| crystal | symmetry | system | theory | remark | result |
|---|---|---|---|---|---|
| Zr2NiAu3Al2 | P3m1 | point defect Ti(Zr) (next to 6 Al, 7 Au and 1 Ni), 25% Ti | DFT (r2SCAN) | - | unit cell dimension a 4.330 Å; c-axis length 8.462 Å; doped-site bond distance d_avg, averaged over the 14 nearest neighbours 3.019 Å; relative change in mean atomic volume -1.724 % |
| MnSn2 (manganese distannide) | I4/mcm | point defect Ir(Sn), 1 in 16 | DFT (PBEsol) | doubtful | ΔE_sub 1.2 eV |
| BaZn3Al4 | P4/mmm | Sn substituting for Al, 1 in 16 | hybrid DFT (HSE06) | - | density of states N(E) averaged over approximately EF ± 0.4 eV 0.290 states/eV per atom |
| LaNiBi | F-43m | - | PBEsol+DMFT | - | calculated energy gap 0.3 eV |
| Mg3Ga2Si3N8 | P-4 | neutral point defect V(Ga) (site 1 of 2), 32-atom cell | DFT (PBEsol) | - | M_tot per cell 3 Bohr magnetons; maximum spin magnetic moment on a single atom 0.460 Bohr magnetons |
| chalcopyrite copper indium ditelluride | - | point defect Tl(In), 1 in 10 | DFT (PBEsol) | - | ΔE_sub 0.6 eV |
| ordered CdS0.25Se0.75 | Amm2 | neutral point defect Se(S), 32-atom cell | DFT (r2SCAN) | - | average outward displacement of the defect's nearest neighbors 0.085 Å; displacement d_max of the most displaced host atom 0.094 Å |
| EuHBr (europium hydride bromide) | P4/nmm | (100) surface, 8.1 Å film | DFT (r2SCAN) | - | maximum spin magnetic moment on a single atom 6.596 Bohr magnetons |
| CuAgAl2S2Te2 | P1 | - | PET-OMat-S (machine-learned potential) | - | heat of formation -0.5 eV per atom |
| TiW2Al5 | P4/mmm | neutral point defect Al(Ti), 32-atom cell, from the pure elements | hybrid DFT (HSE06) | doubtful: it includes the strain energy of another functional's geometry | defect formation energy 0.2 eV |
| Cs2SeF2Cl4 | I4/mmm | point defect Al(Se), 1 in 4 | AM05 | doubtful | M_tot per cell 0.000 Bohr magnetons; maximum spin magnetic moment on a single atom 0.000 Bohr magnetons |
| Ti2Pt2SSe7 | P3m1 | - | rVV10 | - | density of states N(E) averaged over approximately EF ± 0.4 eV 0.410 states/eV per atom |